First-principles data

Ca3As4 (101) (space group Fdd2, orthorhombic), top layer As, then As and 2 Ca, from the bulk band edges; r2SCAN+rVV10; E_vac − E_VBM 4.0 eV
CdZn3Se4 (100) (space group P-4m2, tetragonal), top layer CdZnSe2, then Zn2Se2, from the bulk band edges; r2SCAN+rVV10; E_vac − E_VBM 5.9 eV
CaMn2Bi2 (10-1) (space group P2_1/m, monoclinic), top layer Bi, then Mn, from the bulk band edges; DFT-HSE06; E_vac − E_VBM 3.8 eV
manganese metavanadate (100) (space group C2/c, monoclinic), top layer O, then O, V and O, from the bulk band edges; r2SCAN+U; E_vac − E_VBM 8.0 eV